Computed values

[B2GP-PLYP-D3(BJ)//ωB97X-D3(BJ)] reaction HfCl3I(g) + e⁻ → HfCl2I⁻(g) + Cl(g) (remark: not checked against measurements): 0 K thermochemical limit for the reaction = 3.91 eV
[B2GP-PLYP-D3(BJ)//ωB97X-D3(BJ)] fragmentation of a free TaI molecule into Ta⁺ + I⁻ by inelastic electron scattering (remark: not checked against measurements; a ground state's spin is unsure; an atom's spin-orbit lowering may be too small): 0 K thermochemical limit for the reaction = 7.19 eV
[r2SCAN-D4//ωB97X-D3(BJ)] dissociation of an isolated YCl2(NCO) molecule into YCl(NCO) and Cl⁻ upon capture of a free electron (remark: not checked against measurements): 0 K thermochemical limit for the reaction = 1.74 eV
[PBE0-D3(BJ)//ωB97X-D3(BJ)] F⁻ formation from gaseous C2F5COF by electron-induced ion-pair dissociation, leaving a rearranged CF2CF2CFO⁺ fragment, parent molecule: pentafluoropropionyl fluoride (remark: not checked against measurements): 0 K thermochemical limit for the reaction = 10.71 eV
[r2SCAN-D4//ωB97X-D3(BJ)] gas-phase dissociative ionization e⁻ + Zr(MeCp)2(OMe) → Zr(MeCp)2⁺ + OCH3 + 2 e⁻ (remark: not checked against measurements): 0 K thermochemical limit for the reaction = 9.73 eV
[ωB97M-V//ωB97X-D3(BJ)] gas-phase ion-pair formation e⁻ + BMe2I → BMe2⁺ + I⁻ + e⁻ (remark: not checked against measurements): 0 K thermochemical limit for the reaction = 6.62 eV
[CCSD(T)//ωB97X-D3(BJ)] the gas-phase dissociative electron attachment e⁻ + WO2Br → WO2 + Br⁻ (remark: not checked against measurements; some of this molecule's thresholds have a large triples correction): 0 K thermochemical limit for the reaction = 0.86 eV
[B2GP-PLYP-D3(BJ)//ωB97X-D3(BJ)] CN + Br⁺ + 2e⁻ channel in the electron ionization of gas-phase BrCN, parent molecule: cyanogen bromide (remark: this method's mean absolute error is over its lab check's limit): 0 K thermochemical limit for the reaction = 15.56 eV